The reaction Si-O + NH3 → Si-NH2 + H-O of one molecule with one Si-O bond in amorphous La2Si2O7 (at one 1.64 Å bond picked for a low product, with the attacked Si bonded to 4 O, and the leaving O to 1 Si and 2 La at angles of 86° and 165° to the bond) was studied in r2SCAN+rVV10 (remark: a learned potential made the glass; other bonds change too), where its zero-point correction to the energy of the molecule beside the bond before it reacts (relative to the free gas and the empty glass) equals 0.11 eV and its zero-point correction to the reaction energy (from the free gas and the empty glass) equals 0.12 eV.
Within r2SCAN+rVV10, the reaction Si-H + H2S → Si-SH + H2 of one molecule with one Si-H bond in a-Si:H supercell of composition H12Si108 (hydrogen atomic fraction 10%) (at one 1.49 Å bond picked as typical, with the attacked Si bonded to 1 H and 3 Si, and the leaving H to 1 Si) (remark: a learned potential made the glass; other bonds change too; some cells of the glass have a lower form) is found to have a zero-point correction to the energy of the molecule beside the bond before it reacts (relative to the free gas and the empty glass) of 0.08 eV and a zero-point correction to the transition-state energy (relative to the free gas and the empty glass) of 0.00 eV.
Within r2SCAN+rVV10, the reaction Si-H + HCl → Si-Cl + H2 of one molecule with one Si-H bond in SiN:H (Si-rich, amorphous, H content 13 at.%, model Si52N56H16) (at one 1.48 Å bond picked as typical, with the attacked Si bonded to 1 H and 3 N, and the leaving H to 1 Si) (remark: the glass is a bond-switching model) is found to have a zero-point correction to the energy of the molecule beside the bond before it reacts (relative to the free gas and the empty glass) of 0.06 eV, a zero-point correction to the transition-state energy (relative to the free gas and the empty glass) of 0.02 eV and a zero-point correction to the reaction energy (from the free gas and the empty glass, with the by-product removed to the gas) of -0.11 eV.
The reaction B-C + CH3OH → B-OCH3 + H-C of one molecule with one B-C bond in Si28B24N54C8H10 model of amorphous SiBCN with 8 at.% hydrogen (at one 1.55 Å bond picked as typical, with the attacked B bonded to 2 N and 1 C, and the leaving C to 2 B and 2 Si at angles of 99°, 111° and 118° to the bond) was studied in r2SCAN+rVV10 (remark: the glass is a bond-switching model; this glass's gap and easiest reactions may be those of defects), where its zero-point correction to the energy of the molecule beside the bond before it reacts (relative to the free gas and the empty glass) equals 0.06 eV, its zero-point correction to the transition-state energy (relative to the free gas and the empty glass) equals -0.06 eV and its zero-point correction to the reaction energy (from the free gas and the empty glass) equals 0.10 eV.